Computed values

Task: estimate the r2SCAN meta-GGA result for Cl occupying the oxygen site in a-InGaZnO4 (O site with bonds of 1.97 Å to Zn, 2.01 Å to Ga, and 2.11 and 2.54 Å to In before substitution) (remark: a learned potential made the glass; not checked against measurements; one site in one model; in a larger cell the conduction band may take its electrons; includes a lasting rearrangement of the glass).
Answer: (+/−) level's depth below the conduction band minimum -0.96 eV